Simulation summary

Crystal & Space group & Theory & Result \\
\hline
Tl6PbBr8 & R-3 & r2SCAN with spin–orbit coupling & spin-orbit-induced spin splitting in the valence band 0.00 meV; linear-in-k valence-band spin-splitting parameter 0.00 eV Å; spin-splitting energy ΔE (CB) 0.00 meV; spin-splitting coefficient α for conduction electrons 0.00 eV Å \\
trigonal Mn$_2$N & P-31m & r²SCAN & formation energy -0.45 eV atom⁻¹ \\
orthorhombic TaNiIr & Cmcm & r²SCAN & PDOS(E$_F$) of tantalum 5d orbitals per eV per atom of Ta 0.48; PDOS(E$_F$) of nickel 3d orbitals per eV per atom of Ni 0.70; PDOS(E$_F$) of iridium 5d orbitals per eV per atom of Ir 0.22 \\
Zr6CN3 & R3 & r²SCAN & B$_0$ 199 GPa \\
CsCdP3O9 & Pnma & r2SCAN shifted to the HSE06 gap & refractive index n along [100] at λ = 589 nm 1.57; refractive index n along [010] at λ = 589 nm 1.56; refractive index for 589 nm light polarised parallel to the c-axis 1.57 \\
orthorhombic CaCuAl$_3$ & Pnma & r²SCAN & real part of the dielectric function at 633 nm 0.85; imaginary part of the dielectric constant at a wavelength of 633 nm 32 \\
orthorhombic LaOSe & Cmce & r²SCAN & E(VB) − E(VB−1) 1.82 eV \\
tetragonal Hf$_2$PdCu$_3$ & P4mm & r²SCAN & mean Bader charge on hafnium atoms 1.58 e; mean Bader charge on palladium atoms -1.12 e; mean Bader charge on copper atoms -0.68 e \\